Simulation summary

| Formula | Symmetry | Case | Method | Remark | Result |
|---|---|---|---|---|---|
| charge-compensated Y/Ge co-doped polar orthorhombic ZrO₂ (Pca2_1) with Y on 12.5% and Ge on 6.25% of cation sites and vacancies on 3.12% of O sites | - | stress-free, one quasi-random Zr26Y4Ge2O62 cell, single domain, axis 1 the long one and 3 along the polarization as counted from fluorite | LDA | not checked against measurements; the polar phase is strongly distorted | stiffness coefficient C11 319 GPa; stiffness coefficient C22 379 GPa; stiffness coefficient C33 354 GPa; stiffness coefficient C23 126 GPa; stiffness coefficient C13 110 GPa; stiffness coefficient C12 134 GPa |
| Ir | Fm3̄m | migration of the P interstitial, under 1 bar each of PH3 and H2, as if the solution stayed dilute and no compound formed | RPBE + harmonic transition-state theory on rescaled r2SCAN geometries and vibrations | not checked against measurements; the small cell strains the interstitial, raising its energy; the small cell strains the saddle, raising its energy | log₁₀ of the permeability Φ (atoms m⁻¹ s⁻¹) at 100 °C -48.0; log₁₀ of the permeability Φ (atoms m⁻¹ s⁻¹) at 400 °C -16.4; log₁₀ of the permeability Φ (atoms m⁻¹ s⁻¹) at 800 °C -1.6 |
| gas-phase dissociative ionization e⁻ + V(OMe) → V⁺ + OCH3 + 2 e⁻ | - | - | ωB97M-V//ωB97X-D3(BJ) | not checked against measurements; unsure, as CCSD(T) disagrees | 0 K thermochemical threshold energy 10.33 eV |
| a-Ga-Zn-O (cation ratio Ga:Zn = 5:1) | - | Ga atom (neighbours O at 1.84, 1.93, 2.10, 2.15 and 2.26 Å; H at 1.68 Å; nearest metal Ga at 2.93 Å; 1.68 Å from the defect) at interstitial H (charge -1; as H on metal; nearest metals Ga at 1.7 Å, Ga at 2.0 Å, Ga at 2.2 Å, Ga at 2.7 Å and Ga at 2.9 Å) | LAK on r2SCAN geometries | such values missed their lab check; a learned potential made the glass; usually not the lowest form at this charge | C_Q(⁷¹Ga) -30.1 MHz; η_Q 0.69 |
| Si(100)-2×1:H, with a single H on every dimer atom | - | GeH4 adsorbed, 1.18 nm² cell | optB88-vdW//r2SCAN+rVV10 | not checked against measurements | E_ads of the molecule (negative = bound) -0.27 eV |
| reactant complex of the gas-phase reaction Al(CH3CH(CH3)O)(CH3)2 + SiH3OSiOSiH3 → Al(Si(CH3)(OSiH3)2)(CH3CH(CH3)O)(CH3) | - | singlet; second reactant: a molecular model of a twofold Si, which is a silylene; surface modeled: silica | r2SCAN-D4//ωB97X-D3(BJ) | not checked against measurements | enthalpy relative to the separated reactants at 298 K -88.0 kJ mol⁻¹ |
| product complex of the gas-phase ligand exchange Pt(acac)2 + AlCl3 → Pt(acac)Cl + Al(acac)Cl2 | - | singlet; acac: acetylacetonate | ωB97X-D3(BJ) | - | aluminum–oxygen distance for the bond that the reaction forms 1.83 Å; Mayer bond order of the new Al–O bond made by the reaction 1.49 |
| rutile SnO₂ | - | O self-interstitial (Oᵢ), charge +1, spin 1/2, about C1 symmetry, nucleus: Sn with 7 O at 1.94 to 2.34 Å, 2.28 Å from the atom with the most spin | DD-PBE0 on HSE06 geometries | - | N↑ − N↓ in the atom's Voronoi cell -0.002 electrons |